{"formula": "InCuAuZr", "sg": "F-43m", "xc": "HSE03", "computed band gap [eV]": 0.0}